First-principles data

- monoclinic AuSi4P2 (C2/m, no. 12): SG4 volume 17.0 Å³ per atom
- tetragonal Li10SiP2Se12 (P42mc, no. 105), uniaxial strain ∥ [100]: -1%: HSE06 hybrid DFT theoretical band gap 2.44 eV
- monoclinic AuSnBi (Cm, no. 8): PET-OMat-S (machine-learned potential) (remark: doubtful) bulk modulus 71 GPa
- tetragonal Ti3Mn2Pd (P4/mmm, no. 123): MACE-MPA-0 (machine-learned potential) volume 13.9 Å³ per atom
- tetragonal MnPd3Co3Pt (P4mm, no. 99), lattice parameters set to MnFe3Co3Pt values: PBEsol+DMFT theoretical band gap 0.00 eV
- orthorhombic Mn6B2Si (Immm, no. 71): r2SCAN meta-GGA formation energy -0.04 eV per atom
- tetragonal La2Ir4GaGe3 (P-4m2, no. 115): vdW-DF-C09 density of states within about 0.2 eV of the Fermi level 0.617 states/eV per atom
- C16H11BrO (P21/c), at 3 GPa: HSE06+D3 lattice constant a 8.701 Å, lattice constant b 7.686 Å, lattice constant c 16.73 Å, density 1.901 g/cm³, mean distance to the nearest neighbour 1.173 Å, shortest distance from Br to its first shell of neighbours 1.913 Å